DFT results

r2SCAN+rVV10 gives Cs6 S6 U1 (R-3) a nearest neighbours (U–S) of 2.60 Å and a nearest neighbours (Cs–S) of 3.32 Å.
r2SCAN+U+rVV10 predicts that C4H8CrO5 (C2/c) has a nearest neighbours (H–O) of 0.97 Å, a nearest neighbours (H–C) of 1.09 Å, a nearest neighbours (C–O) of 1.27 Å and a nearest neighbours (Cr–O) of 2.00 Å.
r2SCAN predicts that Hf1 Ni1 Zr2 (Cmcm) has a nearest neighbours (Hf–Ni) of 2.60 Å and a nearest neighbours (Zr–Ni) of 2.63 Å.
r2SCAN gives In1 Ir2 La3 Mg3 (P-62m) a nearest neighbours (Mg–Ir) of 2.88 Å, a nearest neighbours (Mg–In) of 2.90 Å and a nearest neighbours (La–Ir) of 3.13 Å.
r2SCAN gives U2RhSi3 (P6/mmm) a nearest neighbours (Si–Si) of 2.33 Å, a nearest neighbours (Rh–Si) of 2.37 Å, a nearest neighbours (U–Si) of 3.09 Å and a nearest neighbours (U–Rh) of 3.10 Å.
r2SCAN+U gives Bi1 Mn2 O6 Sn1 (P1) a nearest neighbours (Mn–O) of 1.91 Å, a nearest neighbours (Sn–O) of 2.03 Å and a nearest neighbours (Bi–O) of 2.24 Å.
r2SCAN+rVV10 predicts that Cs6 I4 S1 (R-3c) has a nearest neighbours (Cs–S) of 3.27 Å and a nearest neighbours (Cs–I) of 3.82 Å.
r2SCAN gives Co1 Sn4 (P4/mmm) a nearest neighbours (Co–Sn) of 2.68 Å.
r2SCAN+U predicts that Mn3Cr2O8 (C2/m) has a nearest neighbours (Mn–O) of 1.87 Å and a nearest neighbours (Cr–O) of 1.89 Å.
r2SCAN gives Ni5Se8 (F-43m) a nearest neighbours (Ni–Se) of 2.29 Å.
r2SCAN predicts that Ir1 Li1 Lu2 (Fm-3m) has a nearest neighbours (Li–Lu) of 2.93 Å and a nearest neighbours (Lu–Ir) of 2.93 Å.
r2SCAN predicts that Sr6AgGa (I4/mmm) has a nearest neighbours (Sr–Ag) of 3.37 Å, a nearest neighbours (Sr–Ga) of 3.37 Å and a nearest neighbours (Sr–Sr) of 3.71 Å.
r2SCAN gives In5 Mn2 Nb4 (P2/m) a nearest neighbours (Nb–Mn) of 2.50 Å, a nearest neighbours (Mn–In) of 2.77 Å and a nearest neighbours (In–In) of 2.93 Å.
r2SCAN gives La1 Li3 Np2 S6 (C2/m) a nearest neighbours (Li–S) of 2.70 Å, a nearest neighbours (Np–S) of 2.81 Å and a nearest neighbours (La–S) of 2.87 Å.
r2SCAN+U gives TlPb2NpBr8 (P2/m) a nearest neighbours (Np–Br) of 2.90 Å, a nearest neighbours (Pb–Br) of 2.95 Å and a nearest neighbours (Tl–Br) of 3.25 Å.
r2SCAN predicts that Fe4Ni7Pd (P-1) has a nearest neighbours (Fe–Ni) of 2.40 Å, a nearest neighbours (Ni–Ni) of 2.46 Å and a nearest neighbours (Ni–Pd) of 2.52 Å.
r2SCAN gives Ni1 Sc1 Zn2 (F-43m) a nearest neighbours (Ni–Zn) of 2.66 Å, a nearest neighbours (Sc–Ni) of 2.66 Å and a nearest neighbours (Sc–Zn) of 2.66 Å.
r2SCAN gives In1 Ni2 Ti1 (P4/mmm) a nearest neighbours (Ni–Ti) of 2.53 Å and a nearest neighbours (Ni–In) of 2.79 Å.
r2SCAN+rVV10 predicts that Nb2SeS3 (R-3m) has a nearest neighbours (Nb–S) of 2.48 Å and a nearest neighbours (Nb–Se) of 2.60 Å.
r2SCAN+rVV10 predicts that Ce2 Cl2 N1 S1 (Pmc21) has a nearest neighbours (Ce–N) of 2.21 Å, a nearest neighbours (Ce–S) of 2.82 Å and a nearest neighbours (Ce–Cl) of 2.85 Å.
r2SCAN predicts that As1 Li4 Pu3 S8 (R-3m) has a nearest neighbours (As–S) of 2.64 Å, a nearest neighbours (Li–S) of 2.71 Å and a nearest neighbours (Pu–S) of 2.76 Å.
r2SCAN+rVV10 gives RbPbPS4 (P212121) a nearest neighbours (P–S) of 2.03 Å, a nearest neighbours (Pb–S) of 2.93 Å and a nearest neighbours (Rb–S) of 3.36 Å.
r2SCAN gives Hf1 Sb2 Sc1 (R-3m) a nearest neighbours (Hf–Sb) of 2.91 Å and a nearest neighbours (Sc–Sb) of 2.92 Å.
r2SCAN gives Mg1 Zn2 Zr2 (P4/mbm) a nearest neighbours (Zn–Zn) of 2.60 Å, a nearest neighbours (Zr–Zn) of 2.75 Å and a nearest neighbours (Mg–Zn) of 2.93 Å.